{"formula": "tetragonal Na2RbCsS2", "sg": "P4mm", "case": "neutral vacant S site (Va_S) (site 1 of 2), 48-atom supercell", "xc": "DD-r2SCANH", "calculated largest energy gap near the Fermi level [eV]": 2.494, "calculated energy of the lowest unoccupied state relative to the highest occupied state [eV]": 2.372}
{"formula": "tetragonal CdSiAs2", "sg": "P-4m2", "case": "neutral vacant As site (Va_As), 32-atom supercell, referenced to the pure elements", "xc": "DFT-HSE06", "remark": "doubtful: it includes the strain energy of another functional's geometry", "formation energy E_f [eV]": 1.40}
{"formula": "tetragonal CuPtZr4", "sg": "P4/mmm", "case": "Pt-site Co (Co_Pt), on 1 of 4 sublattice sites", "xc": "r2SCAN+rVV10", "electronic density of states near the Fermi level (within about 0.4 eV) [states/eV per atom]": 0.678, "electron spin polarization in an energy window around EF [%]": -2.39, "net spin magnetic moment per cell [Bohr magnetons]": 1.077, "largest atomic spin magnetic moment [Bohr magnetons]": 1.616}
{"formula": "monoclinic Ga2In3AlTe6", "sg": "Cm", "xc": "SCAN", "remark": "doubtful: it includes the strain energy of another functional's geometry", "mixing energy relative to In2GaTe3 and Al2GaTe3 in the C2/m structure [meV atom⁻¹]": -2.602}
{"formula": "monoclinic ScYLa2O6", "sg": "Pm", "case": "neutral vacant O site (Va_O) (site 3 of 6), 30-atom supercell, referenced to the pure elements", "xc": "DFT-r2SCAN", "formation energy E_f [eV]": 6.51}
{"formula": "rhombohedral Pd4Sc2LaMg", "sg": "R-3m", "case": "Sc-site Ta (Ta_Sc), on 1 of 8 sublattice sites", "xc": "DFT-r2SCAN", "cell length a [angstrom]": 4.543, "c [angstrom]": 26.55, "doped-site bond distance d_avg, averaged over the 7 nearest neighbours [angstrom]": 2.682, "change in cell volume per atom [%]": -0.221}
{"formula": "orthorhombic Pd3Tl2Se4", "sg": "Fmmm", "xc": "DFT-HSE06", "calculated largest energy gap near the Fermi level [eV]": 0.834, "calculated energy of the lowest unoccupied state relative to the highest occupied state [eV]": 0.834}
{"formula": "orthorhombic Zn5Se2Te3", "sg": "Imm2", "case": "(1 0 0) slab, film thickness 4.2 Å", "xc": "HSE12+SOC", "ionization potential [eV]": 6.24}
{"formula": "full-Heusler SnCo2Mn", "case": "Mn-site Pt (Pt_Mn), on 1 of 8 sublattice sites", "xc": "PBEsol+DMFT", "highest long-lived on-site d-electron moment in the paramagnetic (PM) phase [Bohr magnetons]": 3.551, "max. d-shell μ_inst [Bohr magnetons]": 3.703}
{"formula": "triclinic Be2GeSiAs3P", "sg": "P1", "xc": "DFT-r2SCAN", "aggregate shear-wave velocity VS [km s⁻¹]": 3.922, "elastic Debye temperature θD [K]": 484.9}
{"formula": "cubic NiRuSc2", "sg": "Fm-3m", "xc": "DFT-PBEsol", "electronic density of states near the Fermi level (within about 0.2 eV) [states/eV per atom]": 0.431, "average vF [10⁵ m/s]": 4.358, "shear modulus (VRH average) [GPa]": 60.20, "modulus of elasticity (Hill average) [GPa]": 158.0, "single-crystal elastic constant C11 [GPa]": 216.9, "single-crystal elastic constant C12 [GPa]": 101.6}
{"formula": "Zr4N5", "sg": "I4/m", "xc": "DFT-PBEsol", "average volume per atom [Å^3/atom]": 12.8}
{"formula": "tetragonal Al7AuLa2", "sg": "P4mm", "case": "neutral vacant Au site (Va_Au), 40-atom supercell", "xc": "DFT-r2SCAN", "electronic density of states near the Fermi level (within about 0.4 eV) [states/eV per atom]": 0.346}
{"formula": "SnGe3C6", "sg": "R3m", "xc": "rVV10", "formation energy [eV/atom]": 1.00}
{"formula": "wurtzite-derived MgGeN2", "case": "Mg-site Ag (Ag_Mg), on 1 of 8 sublattice sites", "xc": "DFT (LDA)", "net spin magnetic moment per cell [Bohr magnetons]": 0.941, "largest atomic spin magnetic moment [Bohr magnetons]": 0.239}
{"formula": "VRh5", "sg": "Cmmm", "case": "(010) surface, 22.5 Å film", "xc": "r2SCAN+SOC", "remark": "doubtful: it includes the strain energy of another functional's geometry", "surface formation energy [J m-2]": 2.33}
{"formula": "monoclinic Cu5Co3", "sg": "P2/m", "xc": "DFT-r2SCAN", "remark": "doubtful: it includes the strain energy of another functional's geometry", "formation energy [eV/atom]": 0.13}
{"formula": "hexagonal Sc3As2Te", "sg": "P63/mmc", "case": "neutral vacant As site (Va_As), 48-atom supercell, referenced to the pure elements", "xc": "TM", "remark": "doubtful: it includes the strain energy of another functional's geometry", "formation energy E_f [eV]": 4.01}
{"formula": "Mo2WSe3Te3", "case": "two-dimensional crystal", "xc": "DFT (LDA)", "calculated largest energy gap near the Fermi level [eV]": 1.313, "calculated energy of the lowest unoccupied state relative to the highest occupied state [eV]": 1.313}
{"formula": "tetragonal NiPdFe2", "sg": "I4/mmm", "case": "(1 0 0) slab, film thickness 9.0 Å", "xc": "DFT (LDA)", "electronic density of states near the Fermi level (within about 0.2 eV) [states/eV per atom]": 0.886, "electron spin polarization in an energy window around EF [%]": -61.87, "largest atomic spin magnetic moment [Bohr magnetons]": 2.928}
{"formula": "rhombohedral SnPd4Y2", "sg": "R-3m", "case": "(10-11) slab, film thickness 7.7 Å", "xc": "WC", "remark": "doubtful: it includes the strain energy of another functional's geometry", "surface formation energy [J m-2]": 1.43}
{"formula": "ilmenite-type MgSiO3", "case": "Si-site In (In_Si), on 1 of 8 sublattice sites", "xc": "DFT-r2SCAN", "net spin magnetic moment per cell [Bohr magnetons]": 1, "largest atomic spin magnetic moment [Bohr magnetons]": 0.091}
{"formula": "tetragonal CuNi2Co", "sg": "P4/mmm", "xc": "DFT-PBEsol", "remark": "without LO-TO splitting", "ω_max(Γ) [cm^-1]": 300}
{"formula": "CoPt3Ni2", "sg": "Cmmm", "xc": "EAM (force field)", "remark": "without LO-TO splitting", "ω_max(Γ) [cm^-1]": 245}